Within r2SCAN+D3(BJ), the (10-10) facet of rhombohedral Sc4AgCu2Ga (space group R-3m, rhombohedral) (film thickness 5.4 Å) is found to have a work function of 3.51 eV.